Computed values

- BaPdSi (space group P2_13), r2SCAN-relaxed structure: r2SCAN + SOC + Boltzmann transport with a constant mean free path (remark: the same calculation in r2SCAN missed its lab check) ordinary RH (295 K, B → 0) 14.9 ×10⁻¹⁰ m³/C
- ZrAs2 (space group Pnma), r2SCAN structure, axes b < a < c: r2SCAN + SOC + Boltzmann transport with a constant mean free path (remark: the same calculation in r2SCAN missed its lab check; the mean Hall coefficient's sign depends on the scattering that is assumed; so anisotropic that a polycrystal's value can lie far from the mean) ordinary RH at 295 K (H ∥ a, low-field limit, negative if electron-like) 35.6 ×10⁻¹⁰ m³/C, ordinary Hall coefficient R0 at 295 K in a weak field parallel to b (negative for electron-like carriers) -69.9 ×10⁻¹⁰ m³/C, normal Hall coefficient at 295 K in a weak magnetic field parallel to c (negative for n-type conduction) -18.0 ×10⁻¹⁰ m³/C, ordinary ⟨RH⟩ (295 K, B → 0, orientation average) -17.4 ×10⁻¹⁰ m³/C
- CaCdSn (space group P-62m), r2SCAN structure: r2SCAN + SOC + Boltzmann transport with a constant mean free path (remark: the same calculation in r2SCAN missed its lab check; the mean Hall coefficient's sign depends on the scattering that is assumed) ordinary RH at 295 K (H ∥ a, low-field limit, negative if electron-like) -81.7 ×10⁻¹⁰ m³/C, normal Hall coefficient at 295 K in a weak magnetic field parallel to c (negative for n-type conduction) -57.7 ×10⁻¹⁰ m³/C, ordinary ⟨RH⟩ (295 K, B → 0, orientation average) -73.7 ×10⁻¹⁰ m³/C
- Ni2Zn3Ge (space group Fd-3m), r2SCAN structure: PBEsol + Boltzmann transport with a constant mean free path (remark: the same calculation in r2SCAN missed its lab check) ordinary RH (295 K, B → 0) 2.21 ×10⁻¹⁰ m³/C
- Y5Ge3 (space group P6_3/mcm), r2SCAN-relaxed structure: HSE06 + Boltzmann transport with a constant mean free path (remark: the same calculation in r2SCAN missed its lab check) ordinary RH at 295 K (H ∥ a, low-field limit, negative if electron-like) -12.8 ×10⁻¹⁰ m³/C, normal Hall coefficient at 295 K in a weak magnetic field parallel to c (negative for n-type conduction) -19.4 ×10⁻¹⁰ m³/C, ordinary ⟨RH⟩ (295 K, B → 0, orientation average) -15.0 ×10⁻¹⁰ m³/C
- YRu2Si2 (space group I4/mmm), r2SCAN-relaxed structure: PBEsol + Boltzmann transport with a constant relaxation time (remark: the same calculation in r2SCAN missed its lab check on Hall coefficients for a constant mean free path) ordinary RH at 295 K (H ∥ a, low-field limit, negative if electron-like) 2.23 ×10⁻¹⁰ m³/C, normal Hall coefficient at 295 K in a weak magnetic field parallel to c (negative for n-type conduction) 1.78 ×10⁻¹⁰ m³/C, ordinary ⟨RH⟩ (295 K, B → 0, orientation average) 2.08 ×10⁻¹⁰ m³/C
- Zr5Pd9P7 (space group Amm2), structure optimized with r2SCAN, axes chosen so that b > c > a: r2SCAN + Boltzmann transport with a constant mean free path (remark: this method missed its lab check; a component's sign depends on the scattering that is assumed) ordinary RH at 295 K (H ∥ a, low-field limit, negative if electron-like) 3.97 ×10⁻¹⁰ m³/C, ordinary Hall coefficient R0 at 295 K in a weak field parallel to b (negative for electron-like carriers) -0.784 ×10⁻¹⁰ m³/C, normal Hall coefficient at 295 K in a weak magnetic field parallel to c (negative for n-type conduction) 39.0 ×10⁻¹⁰ m³/C, ordinary ⟨RH⟩ (295 K, B → 0, orientation average) 14.1 ×10⁻¹⁰ m³/C
- 9R Li, r2SCAN-relaxed structure: LAK + Boltzmann transport with a constant relaxation time (remark: the same calculation in r2SCAN missed its lab check on Hall coefficients for a constant mean free path) ordinary RH at 295 K (H ∥ a, low-field limit, negative if electron-like) -1.33 ×10⁻¹⁰ m³/C, normal Hall coefficient at 295 K in a weak magnetic field parallel to c (negative for n-type conduction) -1.16 ×10⁻¹⁰ m³/C, ordinary ⟨RH⟩ (295 K, B → 0, orientation average) -1.27 ×10⁻¹⁰ m³/C
- Sc3SnB (space group Pm-3m): r2SCAN + Boltzmann transport with electron-phonon scattering (remark: this method missed its lab check on Hall coefficients for a constant mean free path) ordinary RH (295 K, B → 0) -18.6 ×10⁻¹⁰ m³/C, μ_Hall (T = 295 K, e-ph scattering only) 33 cm2/V·s
- ScNi4As2 (space group P4_2/mnm), r2SCAN-relaxed structure: PBEsol + Boltzmann transport with a constant mean free path (remark: the same calculation in r2SCAN missed its lab check; the mean Hall coefficient's sign depends on the scattering that is assumed; so anisotropic that a polycrystal's value can lie far from the mean) ordinary RH at 295 K (H ∥ a, low-field limit, negative if electron-like) -2.59 ×10⁻¹⁰ m³/C, normal Hall coefficient at 295 K in a weak magnetic field parallel to c (negative for n-type conduction) -0.920 ×10⁻¹⁰ m³/C, ordinary ⟨RH⟩ (295 K, B → 0, orientation average) -2.04 ×10⁻¹⁰ m³/C
- B1 LuTe, r2SCAN-relaxed structure: r2SCAN + Boltzmann transport with a constant mean free path (remark: this method missed its lab check; without dispersion, so weakly bound layers or chains may lie too far apart; the lattice has imaginary phonons at 295 K in one or more functionals) ordinary RH (295 K, B → 0) -2.69 ×10⁻¹⁰ m³/C
- Y4Rh9Si5 (space group R-3m), r2SCAN-relaxed structure: LAK + Boltzmann transport with a constant relaxation time (remark: the same calculation in r2SCAN missed its lab check on Hall coefficients for a constant mean free path; so anisotropic that a polycrystal's value can lie far from the mean) ordinary RH at 295 K (H ∥ a, low-field limit, negative if electron-like) 3.93 ×10⁻¹⁰ m³/C, normal Hall coefficient at 295 K in a weak magnetic field parallel to c (negative for n-type conduction) 8.19 ×10⁻¹⁰ m³/C, ordinary ⟨RH⟩ (295 K, B → 0, orientation average) 5.35 ×10⁻¹⁰ m³/C
- Lu3Ru2Ge3 (space group Cmcm), r2SCAN-relaxed structure, a < b < c: PBEsol + Boltzmann transport with a constant mean free path (remark: the same calculation in r2SCAN missed its lab check; so anisotropic that a polycrystal's value can lie far from the mean) ordinary RH at 295 K (H ∥ a, low-field limit, negative if electron-like) 5.57 ×10⁻¹⁰ m³/C, ordinary Hall coefficient R0 at 295 K in a weak field parallel to b (negative for electron-like carriers) 6.84 ×10⁻¹⁰ m³/C, normal Hall coefficient at 295 K in a weak magnetic field parallel to c (negative for n-type conduction) 8.66 ×10⁻¹⁰ m³/C, ordinary ⟨RH⟩ (295 K, B → 0, orientation average) 7.03 ×10⁻¹⁰ m³/C
- Ca2Os3B5 (space group C2), structure optimized with r2SCAN, axes chosen so that a > c > b: PBEsol + Boltzmann transport with a constant relaxation time (remark: the same calculation in r2SCAN missed its lab check on Hall coefficients for a constant mean free path; the mean Hall coefficient's sign depends on the scattering that is assumed) ordinary ⟨RH⟩ (295 K, B → 0, orientation average) 0.160 ×10⁻¹⁰ m³/C
- ZrCuGa (space group P63/mmc), r2SCAN structure: HSE06 + Boltzmann transport with a constant mean free path (remark: the same calculation in r2SCAN missed its lab check; the lattice has imaginary phonons at 295 K in one or more functionals) ordinary RH at 295 K (H ∥ a, low-field limit, negative if electron-like) 1.11 ×10⁻¹⁰ m³/C, normal Hall coefficient at 295 K in a weak magnetic field parallel to c (negative for n-type conduction) 4.71 ×10⁻¹⁰ m³/C, ordinary ⟨RH⟩ (295 K, B → 0, orientation average) 2.31 ×10⁻¹⁰ m³/C
- Zr2Cu (space group C2/m), axes b < c < a: r2SCAN + Boltzmann transport with electron-phonon scattering (remark: this method missed its lab check on Hall coefficients for a constant mean free path; may not be converged) ordinary ⟨RH⟩ (295 K, B → 0, orientation average) -0.404 ×10⁻¹⁰ m³/C, phonon-limited μH at 295 K (from directional averages) 0.39 cm2/V·s